Computed values

InP (F-43m) with Ca on 1.56% of the In sites (3.1×10²⁰ cm⁻³), periodic array of neutral dopants, at the undoped r2SCAN+rVV10 lattice, site symmetry -43m by r2SCAN (remark: not checked against measurements) -> average Ca nearest-neighbor distance 2.715 Å, Ca off-center displacement 0.00 Å, average distance from the original host atom to its nearest neighbors before substitution 2.549 Å